Calculations on the gas-phase ligand exchange MoH2Cp2 + Al(C2H5)3 → MoH(C2H5)Cp2 + AlH(C2H5)2 with transition-state theory with Eckart tunneling on ωB97M-V//ωB97X-D3(BJ) (remark: not checked against measurements) yield a log₁₀ reaction probability per collision (100 °C, high-pressure limit) of -26.9, a log₁₀ reaction probability per collision (200 °C, high-pressure limit) of -22.7, a log₁₀ reaction probability per collision (300 °C, high-pressure limit) of -19.9 and a log₁₀ reaction probability per collision (400 °C, high-pressure limit) of -17.9.
Calculations on a short-circuited Al(111)/wurtzite Al0.67Sc0.33N(0001)/Al(111) capacitor (10-cation-layer monodomain film, zigzag-chain ordering of the minority cation, abrupt interfaces, face-centered cubic aluminum strained to match) with PBEsol with a finer k-mesh on r²SCAN+rVV10 geometries (remark: the same calculation in r2SCAN+rVV10 missed its lab check; an electrode reconstructed; includes any change in the interface's bonding) yield an electron barrier change ΔΦn upon polarization switching (away from the electrode minus toward it) of -0.14 eV.
Calculations on the Al(CH3)3Cl + Rh(CO)2 → Al(CH3)2Cl + Rh(CH3)(CO)2 reaction with all species adsorbed on Al/Rh-terminated RhAl(110) with harmonic transition-state theory on r²SCAN+rVV10//rev-vdW-DF2 (remark: the same calculation in rev-vdW-DF2 missed its lab check on barriers) yield a log10(k_rev/s⁻¹) at 300 °C, per site at unit coverages of 3.8.
Calculations on H_i near the interface of nitrided SiO2 with polar-face 4H-SiC (1.2 Å into the amorphous SiO2 from interface 2, the C face, (000-1), of 4H-SiC against nitrided SiO2, bonded to 1 N at charge +1, bonded to 1 C at charge -1, Fermi level at the VBM of 4H-SiC, against H2 molecules) with r²SCAN (remark: one site in one model; not checked against measurements) yield an E^f (q = +1) of -1.16 eV.
Calculations on the reaction F* + H* → HF(g) (recombinative desorption) at neighbouring atoms of two dimers in one row (Si-F and Si-H) on otherwise bare Si(001)-(2×1) (surface cell area 2.36 nm²) with transition-state theory on RPBE//r²SCAN+rVV10 (remark: r2SCAN+rVV10 missed its lab check on barriers; the products lie above the transition state) yield a decadic logarithm of the kinetic constant for passing over the barrier, k in s⁻¹, at 400 °C of -5.5, a decadic logarithm of the kinetic constant for passing over the barrier, k in s⁻¹, at 600 °C of -1.2, a decadic logarithm of the kinetic constant for passing over the barrier, k in s⁻¹, at 800 °C of 1.5 and a decadic logarithm of the kinetic constant for passing over the barrier, k in s⁻¹, at 1000 °C of 3.3.
Calculations on InGaZnO4 (R3m) with Lu on 6.25% of the Zn sites (7.7×10²⁰ cm⁻³) (crystal with Ga and Zn in separate layers, periodic array of neutral dopants, at the undoped r2SCAN lattice, no spin-orbit coupling) with TASK on r²SCAN geometries (remark: not checked against measurements) yield a no. of mobile electrons per dopant atom of 1.
With r²SCAN+rVV10, we obtain for a free-standing (001) film of 6 cation layers cut from polar orthorhombic (Pca21) Hf0.5Zr0.5O2 (polar axis c, Hf and Zr in alternate planes, with 4 H2O taken up on each face and 1 × (H⁺ taken off on the positive face and H⁺ added on the negative face) per 26 Å² cell) (remark: not checked against measurements) an average bond length in cation layer 1 from the positive polar surface of 2.137 Å, an average bond length in cation layer 2 from the positive polar surface of 2.142 Å, an average bond length in cation layer 3 from the positive polar surface of 2.140 Å, an average bond length in cation layer 4 from the positive polar surface of 2.140 Å, an average bond length in cation layer 5 from the positive polar surface of 2.141 Å and an average bond length in cation layer 6 from the positive polar surface of 2.136 Å.
Calculations on an O atom (bonded to 1 In and 2 Ga; 2.70 Å from the defect) at an O vacancy holding one H (charge -1; as H on metal; the missing O was bonded to 1 In, 1 Ga and 1 Zn; nearest metals Zn at 1.6 Å, Ga at 2.1 Å, In at 2.7 Å, In at 3.6 Å and In at 3.7 Å) in low-density a-InGaZnO4 model with ρ = 5.24 g·cm⁻³ with r²SCAN (remark: not checked against measurements; a learned potential made the glass; metals trap two of the electrons, and in HSE06 such forms are almost never as stable as charge +1; includes a lasting rearrangement of the glass; without the cell's charged background, about 0.2 eV higher per unit of positive charge; with the core hole its sign may differ) yield an initial-state O 1s core-level shift (CLS) from the mean O binding energy in the defect-free film of 0.73 eV and an initial-state O 1s core-level binding energy shift relative to the same atom in the defect-free structure of -0.12 eV.